{"formula": "magnesium indium gallium oxide (MgInGaO₄)", "sg": "R3m, #160", "xc": "r2SCAN meta-GGA", "mass density [g/cc]": 5.58, "formation energy with respect to competing phases [meV atom⁻¹]": 30, "cohesion energy [eV atom⁻¹]": 4.87}
{"formula": "V5S4", "sg": "I4/m", "xc": "DFT-LDA", "mass density [g/cc]": 5.33, "formation energy with respect to competing phases [meV atom⁻¹]": -66, "total density of states (TDOS) at E_F [per eV per atom]": 0.59}
{"formula": "magnesium manganese hafnium oxide (MgMnHf₂O₆)", "sg": "R3, #146", "xc": "r2SCAN+U", "mass density [g/cc]": 7.48, "formation energy with respect to competing phases [meV atom⁻¹]": 45}
{"formula": "Rb2SnTe5", "sg": "I4/mcm", "xc": "r2SCAN+rVV10", "mass density [g/cc]": 5.24, "formation energy with respect to competing phases [meV atom⁻¹]": -24, "cohesion energy [eV atom⁻¹]": 2.84, "lab value": "Rb2SnTe5 (tetragonal): density 5.31 g/cm³ (X-ray density)"}